With DFT-r2SCAN, we obtain for MoSi$_2$ [I4/mmm] (C11b structure, in tension along [110], other stresses relaxed) a strain energy (at 1% tensile strain) of 1.8 meV/atom, a strain energy (at 2.5% tensile strain) of 11.0 meV/atom, a strain energy (at 5% tensile strain) of 41.4 meV/atom, a strain energy (at 7.5% tensile strain) of 87.6 meV/atom and a strain energy (at 10% tensile strain) of 145.8 meV/atom.
With DFT-r2SCAN, we obtain for Ga2O3 [C2/m] (β-gallia-type structure, axes b < c < a, β = 104°, in biaxial tension in (001), equal strains in the plane, free along its normal) (remark: past the first instability in r2SCAN) a strain energy (at 6% biaxial strain) of 80.2 meV/atom, a strain energy (at 8% biaxial strain) of 139.4 meV/atom, a strain energy (at 10% biaxial strain) of 211.2 meV/atom, a strain energy (at 11% biaxial strain) of 249.8 meV/atom and a strain energy (at 12% biaxial strain) of 286.7 meV/atom.
Calculations on an ordered alloy with bismuth at a site fraction x = 1/16 on the silicon sublattice of Si [Fd$\bar{3}$m] (neutral Si15Bi cell of symmetry F-43m, in tension along [111], other stresses relaxed) with DFT-r2SCAN yield a strain energy (at 1% tensile strain) of 0.9 meV/atom, a strain energy (at 2.5% tensile strain) of 5.4 meV/atom, a strain energy (at 5% tensile strain) of 22.0 meV/atom, a strain energy (at 7.5% tensile strain) of 49.7 meV/atom, a strain energy (at 10% tensile strain) of 87.3 meV/atom and a strain energy (at 12.5% tensile strain) of 132.1 meV/atom.
With DFT-r2SCAN, we obtain for GaN [P6$_3$mc] (wurtzite structure, in shear on (11-22) along [-1-123], other stresses relaxed) a strain energy (at 21% shear strain) of 176.8 meV/atom, a strain energy (at 24.5% shear strain) of 230.4 meV/atom, a strain energy (at 28% shear strain) of 285.9 meV/atom, a strain energy (at 29.8% shear strain) of 313.6 meV/atom and a strain energy (at 31.5% shear strain) of 340.8 meV/atom.
With DFT-r2SCAN, we obtain for ZrO$_2$ [P4$_2$/nmc] (tetragonal structure, in tension along [001], other stresses relaxed) (remark: past the first instability in r2SCAN) a strain energy (at 5% tensile strain) of 20.8 meV/atom, a strain energy (at 7.5% tensile strain) of 42.6 meV/atom, a strain energy (at 10% tensile strain) of 69.0 meV/atom, a strain energy (at 12.5% tensile strain) of 98.3 meV/atom, a strain energy (at 15% tensile strain) of 129.0 meV/atom and a strain energy (at 17.5% tensile strain) of 160.1 meV/atom.
With DFT-r2SCAN, we obtain for WC [P$\bar{6}$m2] (WC-type structure, in tension along [2-1-10], other stresses relaxed) a strain energy (at 30% tensile strain) of 914.1 meV/atom.
Calculations on TaN [P$\bar{6}$m2] (WC-type structure, in shear on (10-10) along [0001], other stresses relaxed) with DFT-r2SCAN yield a strain energy (at 15.4% shear strain) of 173.8 meV/atom, a strain energy (at 17.5% shear strain) of 210.5 meV/atom and a strain energy (at 21% shear strain) of 269.2 meV/atom.
Calculations on Si$_3$N$_4$ [P6$_3$/m] (β-Si3N4-type structure, in uniaxial strain normal to (11-20), lateral lattice held) with DFT-r2SCAN yield a strain energy (at 1.2% tensile strain) of 2.0 meV/atom, a strain energy (at 3% tensile strain) of 12.5 meV/atom, a strain energy (at 6% tensile strain) of 49.1 meV/atom, a strain energy (at 9% tensile strain) of 107.5 meV/atom, a strain energy (at 12% tensile strain) of 185.1 meV/atom and a strain energy (at 15% tensile strain) of 278.7 meV/atom.
Calculations on an ordered alloy with Y on 1 of 8 Al sites in AlN [P63mc] (wurtzite structure, neutral Al7YN8 cell of symmetry P3m1, in tension along [0001], other stresses relaxed) with DFT-r2SCAN yield a strain energy (at 13.8% tensile strain) of 169.1 meV/atom and a strain energy (at 15% tensile strain) of 148.1 meV/atom.
Calculations on Fe [Im$\bar{3}$m] (in shear on (112) along [-1-11], other stresses relaxed) with DFT-PBEsol yield a strain energy (at 1.4% shear strain) of 0.6 meV/atom, a strain energy (at 3.5% shear strain) of 3.6 meV/atom, a strain energy (at 7% shear strain) of 13.5 meV/atom, a strain energy (at 10.5% shear strain) of 28.6 meV/atom, a strain energy (at 14% shear strain) of 46.9 meV/atom and a strain energy (at 17.5% shear strain) of 66.8 meV/atom.
With DFT-r2SCAN, we obtain for RuAl [Pm$\bar{3}$m] (in compression along [111], other stresses relaxed) a strain energy (at 0.8% compressive strain) of 0.9 meV/atom, a strain energy (at 2% compressive strain) of 6.0 meV/atom, a strain energy (at 4% compressive strain) of 25.7 meV/atom, a strain energy (at 6% compressive strain) of 62.2 meV/atom, a strain energy (at 8% compressive strain) of 119.2 meV/atom and a strain energy (at 10% compressive strain) of 200.3 meV/atom.
With DFT-r2SCAN, we obtain for SiC [P6$_3$mc] (4H polytype, in tension along [2-1-13], other stresses relaxed) a strain energy (at 1% tensile strain) of 1.6 meV/atom, a strain energy (at 2.5% tensile strain) of 10.1 meV/atom, a strain energy (at 5% tensile strain) of 38.8 meV/atom, a strain energy (at 7.5% tensile strain) of 83.7 meV/atom, a strain energy (at 10% tensile strain) of 141.8 meV/atom and a strain energy (at 12.5% tensile strain) of 210.4 meV/atom.
Calculations on SiO$_2$ [P3$_1$21] (α-quartz structure, in tension along [10-10], other stresses relaxed) with DFT-r2SCAN yield a strain energy (at 12.5% tensile strain) of 53.7 meV/atom, a strain energy (at 15% tensile strain) of 83.2 meV/atom, a strain energy (at 17.5% tensile strain) of 120.2 meV/atom, a strain energy (at 20% tensile strain) of 165.0 meV/atom, a strain energy (at 22.5% tensile strain) of 217.3 meV/atom and a strain energy (at 25% tensile strain) of 277.2 meV/atom.
Calculations on Cu [Fm$\bar{3}$m] (in uniaxial strain normal to (100), lateral lattice held) with DFT-r2SCAN yield a strain energy (at 1.2% tensile strain) of 1.1 meV/atom, a strain energy (at 3% tensile strain) of 6.2 meV/atom, a strain energy (at 6% tensile strain) of 23.4 meV/atom, a strain energy (at 9% tensile strain) of 49.8 meV/atom, a strain energy (at 12% tensile strain) of 83.9 meV/atom and a strain energy (at 15% tensile strain) of 124.4 meV/atom.
With DFT-r2SCAN, we obtain for TiN [Fm-3m] (in tension along [111], other stresses relaxed) a strain energy (at 1% tensile strain) of 1.4 meV/atom, a strain energy (at 2.5% tensile strain) of 8.4 meV/atom, a strain energy (at 5% tensile strain) of 32.7 meV/atom, a strain energy (at 7.5% tensile strain) of 72.1 meV/atom, a strain energy (at 10% tensile strain) of 125.6 meV/atom and a strain energy (at 12.5% tensile strain) of 192.6 meV/atom.
With DFT-r2SCAN, we obtain for TiSi$_2$ [Fddd] (C54 structure, axes b < a < c, in tension along [011], other stresses relaxed) a strain energy (at 1% tensile strain) of 1.5 meV/atom, a strain energy (at 2.5% tensile strain) of 9.0 meV/atom, a strain energy (at 5% tensile strain) of 33.4 meV/atom, a strain energy (at 7.5% tensile strain) of 69.9 meV/atom and a strain energy (at 10% tensile strain) of 116.0 meV/atom.